Formula & Space group & Case & Theory & Result \\
\hline
2H-AlN & - & Zr_Al–Hᵢ complex & HSE06 & transition level above valence band (+2/0) 2.41 eV; transition level below conduction band (+2/0) 3.19 eV; transition level above valence band (0/-1) 5.12 eV; transition level below conduction band (0/-1) 0.47 eV \\
LiNbO3-type ZnGeO3 & R3c & (11-20) surface, ending in O over O and O, from the bulk band edges & HSE06 & ionization energy 9.15 eV \\
wolframite-type TaGaO₄ & P2/c & neutral Va_O defect, site 4g at 0.27 0.39 0.42, O-rich & r2SCAN & formation energy 5.71 eV \\
MoP₂ & Cmc2₁ & neutral Va_P defect, site 4a at 0 0.3 0.2, P-rich & r2SCAN & formation energy 3.11 eV \\